DFT results

the reaction CH3C(O)CHC(O)CH2O* + O* → CH3C(O)CHC(O)CHO* + OH* on the Cu(111) surface was studied in r²SCAN+rVV10//rev-vdW-DF2 (remark: the same calculation in rev-vdW-DF2 missed its lab check), where its activation energy relative to the separately adsorbed reactants equals 0.89 eV.
individual Zn atom on a free-standing 1H-MoSe2 membrane with a single-atom Mo vacancy was studied in r²SCAN+rVV10 (remark: this method missed its lab check), where its binding energy at the global-minimum site with respect to the free atom, positive if bound equals 3.30 eV, its penetration transition-state energy vs. free atom equals -3.30 eV, its most favorable site energy measured from bulk zinc equals -1.61 eV, its formation energy of the pass-through transition state, referenced to bulk Zn equals -1.61 eV, its energy at the most stable site relative to an adatom on the pristine sheet equals -3.10 eV and its ΔETS for passing through the sheet (ref. adatom on pristine sheet) equals -3.09 eV.
Within HSE06 + Boltzmann transport with a constant mean free path, orthorhombic Ca2Ni3Ge2 (space group Pmma) (r2SCAN-relaxed structure, b < c < a) (remark: the same calculation in r2SCAN missed its lab check; so anisotropic that a polycrystal's value can lie far from the mean) is found to have an ordinary Hall coefficient R0 at 295 K in a weak field parallel to a (negative for electron-like carriers) of -6.08 ×10⁻¹⁰ m³/C, an ordinary low-field Hall coefficient RH for B ∥ b at 295 K (negative for electrons) of 4.99 ×10⁻¹⁰ m³/C, an ordinary Hall coefficient R0 in the low-field limit (T = 295 K, H ∥ c, negative for electrons) of 2.87 ×10⁻¹⁰ m³/C and a direction-averaged initial slope dρ_H/dB of the ordinary Hall resistivity at 295 K (negative if electron-like) of 0.591 ×10⁻¹⁰ m³/C.
A surface Al atom (bonded to 6 Ni and 4 Al, and to C of the adsorbate; level with the adsorbate-free surface's top heavy atom; one of 2 alike) beside reacted CF2 (split into CF (on Al and Ni) and F (on Al)) on clean NiAl(110) (adsorption density 1.08 nm⁻²) was studied in r²SCAN on r²SCAN+rVV10 geometries (remark: other products may be lower), where its Al Bader charge (ground state) equals 1.72 e, its final-state partial charge on Al from Bader analysis, including the charge of the core hole equals 0.31 e and its range (max − min) of Al 2p3/2 shifts over like atoms in the initial-state approximation equals 0.06 eV.
Within optB88-vdW//rev-vdW-DF2, the reaction Ru(Me-amd)* + O* → Ru* + CH3NC(CH3)(O)NCH3* on Ru(0001) (Me-amd: N,N'-dimethylacetamidinate) (remark: the same calculation in rev-vdW-DF2 missed its lab check; the saddle is only one stage's, and another may be higher; DFT didn't follow the whole path) is found to have an activation energy relative to the separately adsorbed reactants of 2.47 eV.
Ir_6 on graphene (prior to any reaction with the substrate) was studied in rev-vdW-DF2 (remark: the same calculation in r2SCAN+rVV10 missed its lab check; the program warned about an electronic state), where its energy of the heaped or upright form less the flat-lying form equals -0.82 eV.
An O atom (bonded to 1 In and 3 Zn at 1.90 to 2.37 Å) in amorphous In-Zn mixed oxide with a molar In-to-Zn ratio of 1:2 (pristine, quenched model 2) was studied in LAK on r²SCAN geometries (remark: such values missed their lab check; a learned potential made the glass), where its C_Q (e²qQ/h) of ¹⁷O equals -2.90 MHz.
an isolated slab with 2 metal-atom layers built from bulk ferroelectric Pca21 HfO2 in the (001) orientation (c as the polar axis, unpassivated, surface polarity assigned as cleaved) was studied in one-shot HSE06 on r²SCAN+rVV10 orbitals and geometries (remark: not checked against measurements; the film left that phase as it relaxed, and what it became depends on the search; the k-mesh can miss a band edge), where its IP of the P+ surface equals 8.34 eV, its ionisation energy I of the surface with negative bound charge equals 8.34 eV, its electron affinity (EA) on the face with positive polarisation charge equals 2.29 eV, its electron affinity χ of the negatively poled surface equals 2.29 eV and its calculated E_gap (counting any surface states) equals 6.05 eV.
Within DD-PBE0 on HSE06 geometries, the hydrogen-gold pair (H_i–Au_Si) in diamond cubic Si (space group Fd-3m) (charge 0, spin 1, about Cs symmetry, nucleus: Si with 4 Si at 2.36 Å, 5.97 Å from the atom with the most spin, mean of 2 alike) (remark: the ground state is unsure; the isotropic part lacks core polarization) is found to have an isotropic hyperfine interaction with the ²⁹Si nucleus of -10.5 MHz and an anisotropic ²⁹Si hyperfine constant b (A∥ = a + 2b) of -2.34 MHz.
hexagonal Li3Zn2Sn4 (space group P63/mmc) (after r2SCAN structural relaxation) was studied in PBEsol, where its ρλ along the a axis at constant λ equals 27.1 ×10⁻¹⁶ Ω m², its product of bulk resistivity and electron mean free path for current along c, with constant mean free path equals 48.1 ×10⁻¹⁶ Ω m² and its ρ0λ from the directionally averaged conductivity in the constant-mean-free-path approximation equals 31.7 ×10⁻¹⁶ Ω m².
Within B3LYP-D4/C-PCM, the second intermediate in the aqueous cleavage of the B-O bond of B(OH)2-OSi(OH)3 (a cluster model of borosilicate glass) by acid hydrolysis with H3O⁺ (1 further explicit water, etchant at 1 mol/L, associative path; at this point: adduct) is found to have a d(B–O) for the bond to the leaving group of 1.555 Å.
Within HSE06 ΔSCF on r²SCAN geometries, a hydroxyl's O at interstitial H (charge +1) in non-crystalline In–Ga–Zn oxide with [In]:[Ga]:[Zn] = 4:2:3 (remark: a learned potential made the glass; some sites aren't minima in HSE06; some sites include a lasting rearrangement of the glass) is found to have an intersite spread in the chemical shift of the O 1s photoelectron binding energy (1σ, 23 sites) of 0.36 eV.
Within HSE06 on r²SCAN+rVV10 geometries, an isolated slab with 2 metal-atom layers built from bulk ferroelectric Pca21 ZrO2 in the (100) orientation (P ∥ c, 2 × (O → 2 F) per face, 26 Å² cell) (remark: not checked against measurements; rough, as the bare film leaves this phase) is found to have a ΔE per O → 2 F exchange vs. the bare slab (HF in, H2O out, negative if favorable) of -1.855 eV.
Within PBEsol, anti-site disordering in orthorhombic Al2Ti (space group Cmmm) (LRO parameter -0.01, ordered = 1, random = 0) is found to have a density of 3.52 g/cm³ and a ΔV/V0 vs. the defect-free crystal with equal site count (uncertainty ≥ 0.5 percentage points) of 3.1 %.
Within HSE06 on r²SCAN geometries, an In atom (bonded to 6 O; to 5 O without the defect; 2.87 Å from the defect) at interstitial H (charge -1; as a hydroxyl; nearest metals In at 2.7 Å, In at 2.9 Å, In at 2.9 Å, In at 3.0 Å and In at 3.2 Å) in a-In2O3 (remark: such values missed their lab check, which had only other elements; a learned potential made the glass; the structure isn't a minimum in HSE06; it may ionize in a larger cell; metals trap two of the electrons, and in HSE06 such forms are almost never as stable as charge +1; includes a lasting rearrangement of the glass; the sign means little, as η is near 1) is found to have a nuclear quadrupole interaction constant C_Q(¹¹⁵In) of 115 MHz.
Within r²SCAN-D4//ωB97X-D3(BJ), gaseous IrCl(OH) (name: chloro(hydroxo)iridium) (remark: not checked against measurements; a ground state's spin is unsure) is found to have an adiabatic ionization energy of 9.18 eV.
Within r2SCAN, diffusion of the F_O-V_O complex in quartz-type GeO2 (path: the lowest for long-range travel, charge +1) (remark: not checked against measurements) is found to have a diffusion energy barrier of 3.39 eV.
Within HSE06, vanadium replacing lanthanum in A-type La2O3 (remark: less sure for a partly filled d or f shell; r2SCAN misplaces the host's 4f levels; a charge may not be stable; the host's gap may be too narrow; this method missed its lab check) is found to have a triple acceptor level (-3/-2) above Ev of 5.04 eV and a triple acceptor level (-3/-2) below Ec of 0.23 eV.
Within HSE06+rVV10 on r²SCAN+rVV10 geometries, one K atom on free-standing pristine monolayer 1T-TiS2 (remark: the same calculation in r2SCAN+rVV10 missed its lab check) is found to have a binding energy at the global-minimum site with respect to the free atom, positive if bound of 3.17 eV and a penetration transition-state energy vs. free atom of 3.01 eV.
Within PBEsol + spin-orbit coupling + Landauer transport, the Σ17 (334)[1-10] symmetric tilt grain boundary in bcc W (remark: the same calculation in r2SCAN missed its lab check) is found to have an areal resistance of 1.37 fΩ m², a ⟨R⟩, average electron reflection probability of 51.9 % and an area-normalized Landauer conductance of 0.3796 ×10¹⁵ S/m².
Al(C2H5)3F adsorbed on Al-terminated RuAl(100) was studied in rev-vdW-DF2 (remark: some starts fell apart, so it may be short-lived), where its net Bader charge of the adsorbate equals -1.04 e, its work-function difference between the surface with and without the adsorbate, one adsorbate per 1.07 nm² equals 0.50 eV and its highest unscaled harmonic adsorbate frequency ω_max equals 2992 cm^-1.
Within HSE06, interstitial H in amorphous In-Ga-Zn oxide (In:Ga:Zn = 1:4:1) (174-atom sample no. 5, Fermi level at the conduction band minimum, against ½H2) (remark: a learned potential made the glass; not checked against measurements) is found to have a defect formation energy at the lowest-energy site, q = +1 of -0.93 eV and a defect formation energy at the lowest-energy site (q = -1, only the hydride counted for q = -1) of 0.37 eV.
CCCCC on the Si-terminated (110) surface of Mo3Si was studied in rev-vdW-DF2 (remark: this method missed its lab check), where its reaction energy of formation from gaseous CH4 and gaseous H2 equals 8.33 eV.
An oxygen interstitial in tetragonal MgF2 was studied in G₀W₀@r²SCAN + r²SCAN relaxation energies (remark: a lower state may be missing; the host's gap may be too narrow; not converged with the cell's size; not checked against measurements), where its donor level (0/+1) above Ev equals 2.33 eV and its acceptor level (-1/0) above Ev equals 6.52 eV.